SnCo$_3$Y$_3$ in Cmcm; r²SCAN; average DOS within approximately ±0.4 eV of the Fermi level: 0.855 states/eV per atom; near-E$_F$ spin polarization: -33.38 %; Voigt–Reuss–Hill shear modulus: 31.05 GPa; Hill Young's modulus E$_H$: 82.25 GPa; Poisson's ratio (Voigt–Reuss–Hill average): 0.325; v$_L$ (polycrystal): 4.269 km/s